First-principles data

Formula	Space group	System	Functional	Remark	Result
lone Rh adatom at a B-type step edge on the Rh(111) surface	-	-	RPBE	the same calculation in r2SCAN+rVV10 missed its lab check on barriers	terrace hopping barrier, upper terrace 0.174 eV; energy barrier for hops parallel to the step, at its lower edge 0.548 eV; energy barrier for an adatom at the upper step edge to hop down to the lower terrace 0.479 eV; Ehrlich-Schwoebel (ES) barrier, hopping mechanism, as descent saddle minus terrace saddle 0.323 eV; E_ex for descent of the step (from the upper edge) 0.304 eV; Schwoebel barrier for exchange at the step edge (descent saddle less terrace saddle) 0.148 eV
clean (110) surface of tungsten	-	reaction Et2S → C4H9S* + H* (by C-H scission; Et2S = diethyl sulfide), 10 Pa gas pressure, 1.13 nm² cell	transition-state theory on rev-vdW-DF2//r²SCAN+rVV10	this method missed its lab check on sticking probabilities	Arrhenius activation energy referenced to the adsorbed state at 250 °C 0.50 eV; log10 of the first-order rate constant for reaction of the adsorbed species, in s⁻¹, at 250 °C 7.4; log10 of the back-reaction rate constant in s⁻¹ at 250 °C 1.7; log10 of the reactive sticking probability at 250 °C 0.0
AlMe2Cl adsorbed on hydroxylated monoclinic ZrO2(-111), with 2.3 terminal OH, 2.3 bridging OH and 2.3 H2O per nm²	-	adsorbed without dissociation, 0.75/nm²	HSE06-D3//r²SCAN+rVV10	not checked against measurements; a bond of the surface opens	adsorption energy with respect to 1/2 (AlMe2Cl)2(g) -1.65 eV
alpha-quartz SiO2	P3221	F on O's site, net spin 1 μB at charge 0 and 0 μB at charge -1, in a metastable form at charge 0	r2SCAN	one charge is never the lowest (negative U); it has rearranged away from the named sites; such values missed their lab check	ΔE_rel at q = 0, initial geometry q = -1 2.60 eV; ΔE_rel at q = -1, initial geometry q = 0 2.94 eV
bulk InP (F-43m) in which 1.56% of the phosphorus sites are occupied by sulfur (impurity density 3.1×10²⁰ cm⁻³)	-	periodically repeated neutral impurity, at the pure host's r2SCAN+rVV10 lattice constants, SOC not included	TASK on r²SCAN geometries	not checked against measurements	doped-to-undoped band velocity ratio at the Fermi surface, corrected for supercell band folding 1.04; Bloch spectral weight of the unfolded band at the Fermi level E_F 95 %; S-derived fraction of the band at the Fermi level E_F 2.6 %; host band weight on the substitution site before doping (at the Fermi surface) 0.7 %
an antiparallel bilayer of WSi2N4 on MoSi2N4 sliding from AbBcBbA BaAcAaB to AbBcBbA CbBaBbC stacking	-	sites lettered from the bottom, anions in capitals, strained to a common lattice	LDA	not checked against measurements; the LDA lacks long-range dispersion	interlayer binding energy (in AbBcBbA BaAcAaB stacking) 12.22 meV/Å²
an O vacancy with added Se near the interface of amorphous Al2O3 on amorphous InGaZnO4	-	0.6 Å into the amorphous Al2O3 from interface 1	HSE06	one site in one model	net magnetic moment (spin only) in charge state +2 0.00 μ_B; minimum bond length at the Se atom (Se–O bond), charge state +2 1.829 angstrom; net atomic charge on the Se atom from IAO population analysis, charge state +2 0.30 e
free-standing HfO2 slab (parent phase: tetragonal P42/nmc, orientation: (112), cation layers: 8)	-	indexed in a 3.6 × 3.6 × 5.2 Å basis, double-sided HF adsorption, 3 per side per 36 Å² cell	r²SCAN+rVV10	not checked against measurements; it may have no barrier to the lower form; sensitive to the arrangement of H; only metastable; the k-mesh can miss a band edge	ionization energy averaged over both surfaces 7.80 eV; mean electron affinity of the two faces 2.59 eV; calculated band gap E_g (counting any surface states) 5.22 eV
substrate-free Hf0.5Zr0.5O2 film with a thickness of 12 cation layers, cut parallel to the (101) plane of the polar Pca21 crystal	-	polar c axis, layer-by-layer Hf/Zr ordering, no adsorbates	r²SCAN+rVV10	not checked against measurements; it may have no barrier to the lower form; only metastable	interplanar spacing of cation planes 7 and 8, indexed from the surface the polarization points toward 1.841 angstrom; interplanar spacing of cation planes 8 and 9, indexed from the surface the polarization points toward 1.825 angstrom; interplanar spacing of cation planes 9 and 10, indexed from the surface the polarization points toward 1.875 angstrom; interplanar spacing of cation planes 10 and 11, indexed from the surface the polarization points toward 1.937 angstrom; interplanar spacing of cation planes 11 and 12, indexed from the surface the polarization points toward 1.604 angstrom
pristine TiN(100)	-	Cl atom (bonded to Si, and to Ti of the surface; one of 3 alike) of intact adsorbed SiHCl3, adsorbed at an areal density of 0.86/nm²	RPBE ΔSCF on r²SCAN+rVV10 geometries	its lab check passed, but had no case like this; at best metastable, as a reacted form is lower	Cl 2p3/2 binding energy (referenced to the Fermi level, calibrated to one measured line) 199.78 eV
Pt	No. 225	Hf_Pt at the (111) CTB	r2SCAN	not checked against measurements	segregation energy at the site closest to the fault plane (negative = bound) -0.033 eV; ΔE_seg (most favorable site near the fault, negative = segregation favored) -0.093 eV
LuSi	Cmcm	Lu-Si divacancy	PBEsol + transition-state theory with r²SCAN vibrations	the same calculation in r2SCAN missed its lab check on diffusion in compounds; a lower path may exist	log10 D_d ∥ b (defect diffusivity in cm²/s, T = 300 °C) -18.5
amorphous solid Ru80C20	-	formed by rapid cooling of the melt	PBEsol	not fully relaxed; a learned potential made the glass	typical distance from C to the nearest atom of the same element 3.00 angstrom; typical nearest-neighbour distance from C to Ru 2.00 angstrom; typical distance from Ru to the nearest atom of the same element 2.55 angstrom
gas-phase reaction CH2CHCHCH2 → CH2CHCCH2 + H	-	-	optB88-vdW//PBE0-D3(BJ)	-	298 K enthalpy of reaction 402.7 kJ/mol
GaAs	F-43m	interstitial H at the antiphase boundary on (110), after sliding sideways from the ideal structure, charge +1	r²SCAN (VASP)	-	hydrogen Bader net charge at the most energetically favourable site within the fault -0.4 e; minimum H–Ga separation for the most stable site within the fault 1.657 angstrom; Bader charge of H far from the fault -0.3 e; shortest H–As bond length far from the fault 1.539 angstrom
surface step Ni(CH2CHCH2)2* + H* → Ni(CH2CHCH2)* + CH3CHCH2* on the (111) face of nickel	-	-	harmonic transition-state theory on rev-vdW-DF2	this method missed its lab check on barriers; the saddle is only one stage's, and another may be higher; DFT didn't follow the whole path	log10 k_fwd (s⁻¹ per site, unit coverages) at 200 °C 1.6; log10 k_fwd (s⁻¹ per site, unit coverages) at 300 °C 3.6; log10 k_fwd (s⁻¹ per site, unit coverages) at 400 °C 5.1; log10 of the reverse rate constant in s⁻¹ at 300 °C, per site at unit coverages 4.2
a-InGaZnO4 (low density, 5.24 g/cc)	-	O atom (bonded to 2 In and 1 Ga at 1.82 to 2.14 Å), undefected host, quenched structure no. 4	r²SCAN with semicore states	such values missed their lab check; a learned potential made the glass	¹⁷O quadrupole coupling C_Q (eQV_zz/h) 4.92 MHz
gaseous GaClBr2	-	name: dibromochlorogallium	ωB97M-V//ωB97X-D3(BJ)	-	Ga 4s AO contribution to the excess-electron MO (optimized anion) 35 %; Br 4p AO contribution to the excess-electron MO (optimized anion) 28 %; Ga 4p AO contribution to the excess-electron MO (optimized anion) 19 %; Cl 3p AO contribution to the excess-electron MO (optimized anion) 11 %; fraction of the relaxed anion's excess-electron orbital outside the occupied free-atom shells 7 %; root-mean-square radius of the excess electron's orbital at the optimized anion geometry 2.2 angstrom
gaseous PbI4	-	name: lead tetraiodide	B2GP-PLYP-D3(BJ)//ωB97X-D3(BJ)	not checked against measurements; probably a little low, as the bonds to iodine come out too short	EA_vert 2.77 eV; vertical detachment energy of the anion 3.67 eV
short-circuited Mo(110)/Pca2_1-HfO2(001)/Mo(110) heterostructure	-	6 cation layers thick, bcc Mo strained to match the film, single domain with abrupt interfaces, polarization relative to cubic fluorite	r²SCAN+rVV10	this method missed its lab check; the film is so thin that its interfaces distort its middle; includes any change in the interface's bonding	change in the interfacial barrier E_C − E_F on ferroelectric switching (P away from minus toward the electrode) -0.19 eV; n-type Schottky barrier shift for P away from the electrode relative to P toward it, rescaled to a thick ferroelectric layer -0.18 eV; effective electrode screening length (λ_eff) -0.015 angstrom
bare Ru(0001)	-	reaction Hf(NO3)4 → HfN4O12* (with its ring open) at a full inhibitor layer of acetic acid (bound by AcOH → C2H3O2* + ½ H2; 7.6 per nm²), 1.57 nm² cell, gas at 10 Pa	transition-state theory on optB88-vdW//r²SCAN+rVV10	not checked against measurements; a product has no bond to the surface, and might desorb; an inhibitor lifts off the surface, over an unknown barrier; includes a rearrangement of the surface; the adsorbed precursor is ionized, so this holds only at about one per cell; the inhibitors move aside, over an unknown barrier; with estimated vibrations	log10 of the net rate per site in s⁻¹ at 150 °C, ignoring competing reactions 4.0; log10 of the net rate per site in s⁻¹ at 250 °C, ignoring competing reactions 3.4; log10 of the net rate per site in s⁻¹ at 350 °C, ignoring competing reactions 2.6
bare AlN(10-10)	-	etch step *AlCl + HCl(g) → *AlCl-Cl + H (on 1 N) (HCl splitting its H-Cl bond; once the site has reacted with 1 HCl), 0.93 nm² cell	rev-vdW-DF2//r²SCAN+rVV10	not checked against measurements; a barrierless path may exist; a higher saddle may lie on the way; the saddle covers only a later part of the step	energy barrier measured from the path's initial state 0.26 eV; E_TS (relative to separated reactants) -2.74 eV
CCCC adsorbate on the Al/Ir-terminated IrAl(110) facet	-	-	optB88-vdW//rev-vdW-DF2	the same calculation in rev-vdW-DF2 missed its lab check	formation energy relative to CH4(g) and H2(g) 7.80 eV
one Ne atom on free-standing graphene with a six-atom hole (one ring) whose 6 rim atoms each carry one H	-	in the physisorbed state	r²SCAN+rVV10	-	absolute height relative to the sheet midplane 2.02 angstrom; lateral separation from the defect centre 0.01 angstrom; Bader charge q on the Ne atom -0.01 e; minimum guest-to-sheet neon–hydrogen distance r_min 2.72 angstrom; largest sheet-atom displacement 0.02 angstrom; net spin magnetisation 0.00 μ_B
substitutional N at the O site in a-InGaZnO with In:Ga:Zn = 1:3:2	-	at the oxygen site bound to gallium at 1.86 and 1.89 Å and to indium at 2.19 Å before defect formation	HSE06	a learned potential made the glass; not checked against measurements, and a related check on crystals missed; a single hole may be bound too weakly; one site in one model; includes a lasting rearrangement of the glass	donor ionization energy (+/0) 0.80 eV; (+/0) charge transition level above the VBM 2.02 eV
perovskite KTaO3	-	(001) film at +2% biaxial strain, space group Amm2, pseudocubic axes a ≤ b	LDA	not checked against measurements; the cell is polar, so this may be a frozen ferroelectric's response; the soft mode is very sensitive to the pseudopotentials	ionic polarization calculated from formal charges 18.1 μC cm⁻²
Nb on Hf's site beside a vacancy of S in free-standing monolayer 1T-HfS2	-	-	dielectric-dependent range-separated hybrid r²SCAN	a further charge may be stable	stable charge state, max. 2 e; most negative thermodynamically stable charge -1 e
bare Cu(111)	-	tetrakis(dimethylamido)hafnium adsorbed on a full inhibitor layer of benzotriazole (bound by benzotriazole → C6H4N3* + ½ H2; 4.7 per nm²), 1.48 nm² cell, gas at 10 Pa	transition-state theory on r²SCAN+rVV10	not checked against measurements; with estimated vibrations	log10 θ_mol,eq (fractional, non-reactive) at 250 °C -9.4
a-Si3N4 slab terminated by NH2 (4.3 nm⁻²) and NH (4.3 nm⁻²)	-	reaction Ru(tmm)(CO)3 → Ru(tmm)(CO)2* + CO (Ru(tmm)(CO)3 = tricarbonyl(trimethylenemethane)ruthenium) at a full inhibitor layer of butanal (bound by butanal → C4H8O*; 0.9 per nm²), slab cell with a surface area of 1.16 nm²	r²SCAN+rVV10	not checked against measurements; an unconfirmed saddle; its edge-sharing tetrahedra may be unusually reactive; one patch of a glass that a learned potential made; the slab has a lower form	apparent activation energy relative to the separated reactants 0.93 eV; surface reaction barrier starting from the adsorbed state 1.68 eV; transition-state destabilization by the inhibitor (positive if raised), inhibited minus uninhibited surface at their respective best sites 0.01 eV
Cl-decorated Σ13(431)/[-111] STGB in bcc-Mo	-	interstitial dopant, areal concentration 3.95×10¹⁸ m⁻²	r²SCAN + Landauer transport	this method missed its lab check on pure metals' clean boundaries; may not be converged	additional specific resistance due to the solute 0.299 fΩ m²; specific resistance 1.11 fΩ m²; mean electron reflectance 56.8 %; areal Landauer conductance 0.5116 ×10¹⁵ S/m²
the gas-phase ion-pair formation e⁻ + MoO2Et → MoO2⁻ + C2H5⁺ + e⁻	-	-	B2GP-PLYP-D3(BJ)//ωB97X-D3(BJ)	not checked against measurements	thermochemical reaction threshold ΔE(0 K) 9.35 eV
ionizing electron–TiCl(OH) collision in the gas phase that yields the TiCl cation, a neutral OH fragment and 2 free electrons	-	-	ωB97M-V//ωB97X-D3(BJ)	not checked against measurements	thermochemical reaction threshold ΔE(0 K) 12.15 eV